Simulation summary

Crystal  Space group  System  Method  Remark  Result
chalcopyrite magnesium silicon arsenide  I-42d  bands: hse06, direction: fastest, kelvin: 600, field: 100, length: 50, height: 0.05  ensemble Monte Carlo (on r2SCAN's valleys corrected by HSE06, with an input set by hand)  with an input chosen by hand  maximum of the electron velocity–field curve at 600 K 0.462 10⁷ cm/s; electric field to reach 90% of the maximum electron drift velocity at 600 K 97 kV/cm; drop in electron drift velocity from its peak to its value at twice the peak field at 600 K 8 %; electron drift velocity v_d (E = 100 kV/cm, T = 600 K) 0.42 10⁷ cm/s; ensemble-averaged electron energy at a field of 100 kV/cm and a lattice temperature of 600 K 0.173 eV; transient electron drift velocity averaged over the initial 50 nm at 100 kV/cm and 600 K 0.43 10⁷ cm/s
Ag2 O4 Si1 Zn1  Pc  bands: hse06, direction: fastest, kelvin: 600, field: 100, length: 50, screening: 0.01  ensemble Monte Carlo (on r2SCAN's valleys corrected by HSE06, with an input set by hand)  with an input chosen by hand  maximum of the electron velocity–field curve at 600 K 1.30 10⁷ cm/s; electric field to reach 90% of the maximum electron drift velocity at 600 K 28 kV/cm; electric field at peak electron drift velocity at 600 K 39 kV/cm; drop in electron drift velocity from its peak to its value at twice the peak field at 600 K 25 %; electron drift velocity v_d (E = 100 kV/cm, T = 600 K) 0.82 10⁷ cm/s; ensemble-averaged electron energy at a field of 100 kV/cm and a lattice temperature of 600 K 1.84 eV
Cu1 In1 Mg2 S4  Pmn21  bands: hse06, direction: fastest, kelvin: 600, field: 100, length: 50  ensemble Monte Carlo (on r2SCAN's valleys corrected by HSE06)  -  maximum of the electron velocity–field curve at 600 K 1.145 10⁷ cm/s; electric field to reach 90% of the maximum electron drift velocity at 600 K 80 kV/cm; electric field at peak electron drift velocity at 600 K 110 kV/cm; drop in electron drift velocity from its peak to its value at twice the peak field at 600 K 28 %; electron drift velocity v_d (E = 100 kV/cm, T = 600 K) 1.13 10⁷ cm/s; ensemble-averaged electron energy at a field of 100 kV/cm and a lattice temperature of 600 K 0.239 eV
Ruddlesden-Popper Ba2ZrO4  I4/mmm  -  ensemble Monte Carlo (on r2SCAN's valleys corrected by HSE06)  still rising where the simulation ends  maximum of the electron velocity–field curve at 600 K 0.735 10⁷ cm/s
In3AlP4  P-43m  bands: hse06, direction: fastest, kelvin: 600, field: 100, length: 50, height: 0.72  ensemble Monte Carlo (on r2SCAN's valleys corrected by HSE06, with an input set by hand)  with an input chosen by hand  maximum of the electron velocity–field curve at 600 K 1.28 10⁷ cm/s; electric field to reach 90% of the maximum electron drift velocity at 600 K 22 kV/cm; electric field at peak electron drift velocity at 600 K 33 kV/cm; drop in electron drift velocity from its peak to its value at twice the peak field at 600 K 26 %; electron drift velocity v_d (E = 100 kV/cm, T = 600 K) 0.73 10⁷ cm/s; ensemble-averaged electron energy at a field of 100 kV/cm and a lattice temperature of 600 K 0.696 eV
orthorhombic bismuth metasilicate  Cmc21  -  ensemble Monte Carlo (on r2SCAN's valleys corrected by HSE06)  with couplings borrowed from higher states  maximum of the electron velocity–field curve at 600 K 0.836 10⁷ cm/s; electric field to reach 90% of the maximum electron drift velocity at 600 K 780 kV/cm; electron drift mobility in the field direction from Monte Carlo simulation at 600 K 12 cm2/V·s; ensemble-averaged electron energy at a field of 100 kV/cm and a lattice temperature of 600 K 0.079 eV; transient electron drift velocity averaged over the initial 50 nm at 100 kV/cm and 600 K 0.11 10⁷ cm/s; electron drift velocity v_d (E = 100 kV/cm, T = 600 K) 0.11 10⁷ cm/s